DFT results

At the r2SCAN+rVV10 level, a (001)-oriented ferroelectric PbTiO3 film (P4mm) sandwiched between short-circuited ruthenium-terminated RuAl(001) electrodes (16-cation-plane film, TiO2-terminated at the bottom and PbO-terminated at the top, RuAl (CsCl type) strained to the film in-plane lattice, sharp interfaces, single domain, polarization up toward the top electrode, plane numbering starting at the interface the polarization points away from) (remark: not checked against measurements; the electrode is strained by up to 8.0%) shows an out-of-plane polar cation-anion offset in cation plane 13 of 0.33 Å, an out-of-plane polar cation-anion offset in cation plane 14 of 0.45 Å, an out-of-plane polar cation-anion offset in cation plane 15 of 0.34 Å and an out-of-plane polar cation-anion offset in cation plane 16 of 0.40 Å.
According to r2SCAN+rVV10, a shorted capacitor of tetragonal (P4mm) PbTiO3 (001) on SrO-ended SrRuO3(001) and under Ag(001) (17 cation planes thick, ending in TiO2, cubic perovskite SrRuO3 and fcc Ag strained to fit the film, abrupt single-domain model, polarized away from the top interface, reached by spontaneous reversal from the opposite polarity, planes counted from the interface that the polarization points away from) (remark: not checked against measurements; the top electrode is strained by up to 5.0%) has an out-of-plane polar cation-anion offset in cation plane 13 of 0.25 Å, an out-of-plane polar cation-anion offset in cation plane 14 of 0.31 Å, an out-of-plane polar cation-anion offset in cation plane 15 of 0.24 Å, an out-of-plane polar cation-anion offset in cation plane 16 of 0.29 Å and an out-of-plane polar cation-anion offset in cation plane 17 of 0.19 Å.